First-principles data

| formula | system | functional | remark | result |
|---|---|---|---|---|
| gaseous IrBr3 | - | ωB97M-V//PBE0-D3(BJ) | a ground state's spin is unsure | E(singlet) − E(triplet) 18.6 kJ mol⁻¹; energy of the quintet relative to the triplet 27.7 kJ/mol |
| gaseous MoOF2 | - | PBE0-D3(BJ)//ωB97X-D3(BJ) | the singlet is spin-contaminated, so the true gap may be twice this | ΔE$_{ST}$ (singlet minus triplet) 28.3 kJ mol⁻¹ |
| gaseous WH3Cp | - | r2SCAN-D4//ωB97X-D3(BJ) | a ground state's spin is unsure; strong spin-orbit coupling is left out | ΔE$_{ST}$ (singlet minus triplet) 3.3 kJ mol⁻¹ |
| gaseous Ru(tfac)2 | tfac: trifluoroacetylacetonato | PBE0-D3(BJ) | - | E(singlet) − E(triplet) 61.4 kJ mol⁻¹ |